crystal  space group  case  method  DOS near EF (about ±0.4 eV) [states/eV per atom]
CaMg₅InGa  C2/c, #15  -  rMS-RPBEl  0.349
Ti₃WCo₂  P4/mmm, #123  neutral Ti vacancy (V_{Ti}) (14-fold site), supercell size: 24 atoms  r2SCAN  0.941